{"compound": "triclinic TiZrMg4O8", "space_group": "P-1", "method": "r²SCAN", "lattice parameter a [Å]": 5.699, "cell length b [Å]": 6.005, "cell length c [Å]": 6.011, "density [g/cc]": 3.534, "avg. NN distance r_NN [Å]": 1.962}